OFR2 predicts that Se replacing C (next to 3 Nb and 3 Ti) in rhombohedral TiNb3C2N2 (space group R3m) (1 out of 8) has a density of states within about 0.4 eV of the Fermi energy of 0.398 states/eV per atom.
DFT-PBEsol predicts that orthorhombic RuCo2NiRh2Al6 (space group Pmm2) has a density of states within about 0.4 eV of the Fermi energy of 0.358 states/eV per atom, a Hill shear modulus of 111.3 GPa, an E_Hill of 281.6 GPa, a highest Γ-point phonon frequency of the simulation cell of 444.7 1/cm, a mixing enthalpy with respect to Pmm2 RuCo2Ni3Al6 and Pmm2 RuCo2Rh3Al6 of 7.113 meV/atom and a VRH Poisson's ratio of 0.265.
r2SCAN+rVV10 predicts that Au replacing Pd in cubic Ti6PdIn (space group Pm-3) (1 out of 4) has a density of states within about 0.4 eV of the Fermi energy of 1.119 states/eV per atom.
DFT (LDA) predicts that Ag substituting for Cu in IrCuIn4 (space group Fmmm) (1 in 4) has a density of states within about 0.4 eV of the Fermi energy of 0.509 states/eV per atom.